First-principles data

orthorhombic AgNO₂ [Imm2, #44], uniaxially strained by +1.2% along [100] | r2SCAN+D3(BJ) | harmonic mean of the directional hole effective masses: 1.644 m0 | strain energy: 0.113 meV/atom | axial stress under uniaxial loading (tensile positive): 0.226 GPa
hexagonal Ti₂PBr [P6̄m2, #187], (0001)-plane biaxial strain: +2% | AM05 | calculated band gap: 0.00 eV
orthorhombic Pb₂FeNbO₆ (lead iron niobium oxide) [Pmm2, #25], ferromagnetically ordered | GGA-PBEsol | atomic volume: 12.7 Å^3/atom
rhombohedral ordered Sc₀.₅In₀.₅N [R3̄m, #166], (0001)-plane biaxial strain: -1.2% | GGA-PBEsol | atomic volume: 11.7 Å^3/atom
Co2NiAg [P3m1], +0.5% uniaxial strain along [0001] | EAM (force field) | strain energy: 0.187 meV/atom | axial stress under uniaxial loading (tensile positive): 0.926 GPa
monoclinic InGaAl₂N₄ (indium gallium aluminum nitride) [Pm, #6], (010)-plane biaxial strain: -2.4% | PET-MAD-S 1.6 (machine-learned potential) | strain energy: 15.82 meV/atom | mean in-plane stress (negative in compression): -8.944 GPa
rhombohedral WSSe [R3m, #160], P = 1 GPa | PBE+D3(BJ) | unit-cell edge length a: 3.211 Å | cell parameter along the c axis: 18.39 Å | theoretical density: 8.946 g/cc | mean nearest-neighbour distance: 2.449 Å | minimum first-shell coordination distance d_min of W: 2.409 Å | maximum distance from W to its first-shell neighbors: 2.529 Å
tetragonal TaRuCo₂ intermetallic [P4/mmm, #123] | SevenNet-0 (machine-learned potential) | formation enthalpy: -0.20 eV per atom
orthorhombic CdZnSiO₄ [Imma, #74] | GGA-PBEsol | formation enthalpy: -1.84 eV per atom
monoclinic ordered Ge₀.₂₅Si₀.₇₅O₂ [C2/m, #12], uniaxially strained by +2% along [001] | r2SCAN meta-GGA | electron effective mass m*: 0.44 m0
tetragonal Y₂Se₂Te [I4̄m2, #119] | GGA-PBEsol (remark: without LO-TO splitting) | ω_max(Γ): 227 cm^-1
Ni3TeO6 [R3], -1% biaxial strain in the (0001) plane | r2SCAN meta-GGA | ε_⊥ (normal to the (0001) plane): 0.906 %